| Formula | Space group | System | Theory | Remark | Conduction band minimum below the vacuum level [eV] |
|---|---|---|---|---|---|
| trigonal LaMnSbO₆(112̄0) surface | P312 | 5.1 Å film | r2SCAN+SOC | - | 4.98 |
| HfZr2TiS8 | Pm | sheet, 1 layer | HSE06+D3 | - | 5.28 |
| rhombohedral BiInO₃ (bismuth indate) | R3c | (112̄0)-oriented surface, 8.8 Å film | r2SCAN+D3(BJ) | - | 3.55 |
| Pb3CdS4 | Imm2 | (100) surface, 4.1 Å film | optB88-vdW | - | 2.90 |
| tetragonal Rb₂SrSnTe₄(001) surface | I4̄2m | 8.0 Å film | DFT-HSE06 | - | 4.04 |
| Y2NiF8 | C2/m | (110) surface, 16.5 Å film | HSE03 | - | 1.75 |
| monoclinic KNO₂ (potassium nitrite) | P2₁/c | (001)-oriented surface, 10.1 Å film | DFT-HSE06 | - | 1.68 |
| rhombohedral InGa₂AlO₆(112̄0) surface | R3̄ | 10.3 Å film | TM | - | 5.00 |
| orthorhombic Cd₂ZnSeTe₂(100) surface | Cmc2₁ | 13.2 Å film | DFT-HSE06 | - | 3.72 |
| InGaSe3 | P21/m | sheet, 2 layers | r2SCAN+D3(BJ) | - | 4.57 |
| Sn₂O₃ (tin sesquioxide) | - | two-dimensional (2D) nanosheet | r2SCAN+D3(BJ)-ATM | - | 3.21 |
| Li4SeO5 | C2/c | (001) surface, 3.9 Å film | TASK | - | 0.93 |
| NaSnF2Br | P21/m | (001) surface, 7.7 Å film | MS0 | - | 1.94 |
| monoclinic ZrNbNO₃(100) surface | P2₁ | 5.0 Å film | WC | - | 4.40 |
| Ca2NF | Fd-3m | (001) surface, 4.9 Å film | PBEsol+D3(BJ) | - | 0.43 |
| monoclinic Al₃B₂P₄As(010) surface | Cm | 7.1 Å film | HISS+SOC | - | 4.25 |
| monoclinic Hg₂Zn₃S₄Se(010) surface | Cm | 7.9 Å film | vdW-DF-cx | - | 3.91 |
| monoclinic Ca₅ZnO₆(010) surface | C2/m | 10.0 Å film | DFT-HSE06 | - | 1.10 |
| Hg2ZnO3 | Cmc21 | (100) surface, 10.5 Å film | r2SCAN+D3(BJ) | - | 4.81 |
| Bi2SbGaTe6 | - | sheet | HSEsol | - | 4.82 |
| monoclinic InAlPAs(010) surface | Cm | 8.2 Å film | WC | - | 3.96 |
| rhombohedral Ga₄AlAs₃Sb₂(112̄0) surface | R3m | 8.3 Å film | DFT-HSE06 | - | 3.75 |
| trigonal GaAl₃P₃As(112̄0) surface | P3m1 | 9.7 Å film | DFT-HSE06 | - | 3.69 |
| orthorhombic MgNiO₃(100) surface | Pnma | 5.1 Å film | DFT-PBEsol | - | 5.67 |
| monoclinic Cu₂ZrS₃ | P2₁/m | two-dimensional (2D) nanosheet, 2 layers | HSE06+D3 | doubtful: the cells may differ in a second way, such as a distortion that only some of them made, so their differences needn't come from the stated change | 4.33 |
| orthorhombic LaPTe(010) surface | Pnma | 4.0 Å film | DFT-HSE06 | - | 4.36 |
| Rb₂HfCl₆ (rubidium hafnium chloride) | - | film with its surfaces parallel to the (101̄1) planes, about 12 Å thick ({111} on the underlying cubic axes), with Tl for the outermost Rb | mTASK | - | 2.30 |
| orthorhombic PdF₄ (palladium tetrafluoride) | Fdd2 | (100)-oriented surface, 13.8 Å film | DFT-HSE06 | - | 8.56 |
| Rb2ZrBr6 | Fm-3m | (111) surface, 6.1 Å film | r2SCAN+rVV10 | - | 3.42 |
| W2Se3Te | Pm | sheet, 1 layer | rev-vdW-DF2 | doubtful | 5.16 |
| CdHg2SSe2 | Cmc21 | (100) surface, 12.8 Å film | DFT-PBEsol | - | 4.83 |
| orthorhombic K₃F₂Br(100) surface | Immm | 6.4 Å film | DFT-HSE06 | - | 1.20 |